At the r²SCAN level, Ba3Ho2WO9 (P-3m1, trigonal) shows an avg. Bader charge (Ba) of 1.59 e, an avg. Bader charge (Ho) of 2.14 e, an avg. Bader charge (W) of 3.15 e and an avg. Bader charge (O) of -1.36 e.
At the r2SCAN+U level, molybdenum(IV) oxide (MoO2) (Pnma, orthorhombic) shows a ρ × λ (worst axis) of 438 ×10⁻¹⁶ Ω m² and a charge-current spin polarization P_j of 100 %.
According to r2SCAN+rVV10, Cu2ZrSe3 (P21/m, monoclinic) has an in-plane electron effective mass of 0.53 m₀, a density of states effective mass for electrons of 1.6 m₀, an effective density of states for electrons at room temperature of 4.9e+19 cm⁻³, an energy offset of the second conduction band from the first of 0.08 eV, an effective mass (holes) of 0.93 m₀ and an in-plane hole effective mass of 0.63 m₀.
At the r²SCAN level, HfTi2InB (P4/mmm, tetragonal) shows an ω_p of 1.34 eV, an RMS Fermi velocity of 2.32 ×10⁵ m/s, a ρ_0λ product of 68.6 ×10⁻¹⁶ Ω m², a plasma frequency along the direction where it is lowest of 1.32 eV, an ω_p,max of 1.34 eV and an electrical resistivity times electron mean free path (ρ·λ) for transport along the best axis of 67.4 ×10⁻¹⁶ Ω m².
At the r2SCAN+rVV10 level, Cu2C4N2H3SCl (P-1, triclinic) shows an electron effective mass m* of 3.60 m₀.
According to r²SCAN, Pd8Sb2Se (C2/m, monoclinic) has an imaginary dielectric function ε_2 (interband only) at 0.5 eV of 74, an imaginary dielectric function ε_2 (interband only) at 0.75 eV of 54, an imaginary dielectric function ε_2 (interband only) at 1 eV of 37, an imaginary dielectric function ε_2 (interband only) at 1.25 eV of 26, an imaginary dielectric function ε_2 (interband only) at 1.5 eV of 21 and an imaginary dielectric function ε_2 (interband only) at 2 eV of 14.
According to HSE, CaMn2As2 (P-3m1, trigonal) has a calculated band gap of 1.00 eV.
At the r²SCAN level, Ba3SbO6 (P21/c, monoclinic) shows a Ba-5d N(E_F) per eV per Ba atom of 0.037, a Sb-5s N(E_F) per eV per Sb atom of 0.00, a Sb-5p N(E_F) per eV per Sb atom of 0.002 and an O-2p N(E_F) per eV per O atom of 0.53.